{"formula": "indium oxide In₂O₃", "sg": "#36", "xc": "HSEsol", "remark": "doubtful", "harmonic mean of the directional hole effective masses [m0]": 2.622}
{"formula": "Sr2GeS3", "sg": "C2/c", "case": "on the lattice of Sr2SnS3", "xc": "WC", "harmonic mean of the directional hole effective masses [m0]": 1.158}
{"formula": "gold chloride AuCl₃", "sg": "#14", "case": "biaxially strained by +1% in the (001) plane, cell otherwise fixed", "xc": "r²SCAN+D3(BJ)", "remark": "doubtful", "harmonic mean of the directional hole effective masses [m0]": 2.327}
{"formula": "scandium sodium vanadium oxide ScNaV₂O₇", "sg": "#5", "xc": "r²SCAN-L", "remark": "doubtful", "harmonic mean of the directional hole effective masses [m0]": 3.668}
{"formula": "calcium tin oxide CaSn₂O₅", "sg": "#15", "xc": "r2SCAN meta-GGA", "harmonic mean of the directional hole effective masses [m0]": 2.235}
{"formula": "Rb₂PtC₆N₆", "sg": "#162", "case": "at the lattice parameters of K₂PtC₆N₆", "xc": "r2SCAN meta-GGA", "remark": "doubtful", "harmonic mean of the directional hole effective masses [m0]": 3.789}
{"formula": "C₁₆H₃₀Si₂", "sg": "#2", "case": "at p = 2 GPa", "xc": "r²SCAN+D3(BJ)", "remark": "doubtful: two programs disagree under rVV10", "harmonic mean of the directional hole effective masses [m0]": 2.556}
{"formula": "GeH₂I₂", "sg": "#12", "xc": "MS0", "remark": "doubtful", "harmonic mean of the directional hole effective masses [m0]": 1.261}
{"formula": "M'-YTaO4", "sg": "P2/c", "case": "+3.6% shear strain between [010] and [001]", "xc": "DFT (PBEsol)", "harmonic mean of the directional hole effective masses [m0]": 1.838, "energy difference ΔE with respect to the unstrained lattice [meV per atom]": 3.068, "shear stress [GPa]": 2.251}
{"formula": "BaSr3O4", "sg": "Cmmm", "xc": "r2SCAN meta-GGA", "harmonic mean of the directional hole effective masses [m0]": 1.232}
{"formula": "RbKCu2C4", "sg": "P-4m2", "case": "at 6 GPa", "xc": "r2SCAN meta-GGA", "harmonic mean of the directional hole effective masses [m0]": 2.675}
{"formula": "CdCN₂", "sg": "#166", "case": "biaxial ε∥ = -0.8%, (0001) plane", "xc": "vdW-DF-cx", "remark": "doubtful", "harmonic mean of the directional hole effective masses [m0]": 0.835}
{"formula": "C30H20", "sg": "P-1", "case": "at 1 GPa", "xc": "r²SCAN+D4", "remark": "doubtful: the cell isn't fully relaxed", "harmonic mean of the directional hole effective masses [m0]": 6.433}
{"formula": "GeSb₄S₇", "sg": "#164", "case": "biaxially strained by +1.5% in the (0001) plane, cell otherwise fixed", "xc": "GLLB-SC", "harmonic mean of the directional hole effective masses [m0]": 0.528}
{"formula": "lead hafnium zirconium fluoride Pb₂HfZrF₁₂", "sg": "#21", "xc": "MGGAC", "remark": "doubtful", "harmonic mean of the directional hole effective masses [m0]": 0.957}
{"formula": "HfSeCl2", "sg": "R3m", "xc": "GLLB-SC", "harmonic mean of the directional hole effective masses [m0]": 0.761}